Computed values

(0 0 1) PrMg6Si2 surface (space group P4/mmm), sites: 1
functional: RPA, on RPBE's structures
RPA adsorption energy of N: -1.55 eV

(1 0 0) Y4AlSe3 surface (space group Pm-3m), sites: 1
functional: RPA, on RPBE's structures
RPA adsorption energy of N: -0.80 eV

NdZn (space group Pm-3m), (110) surface, sites: 1
functional: RPA, on RPBE's structures
RPA adsorption energy of N: -1.62 eV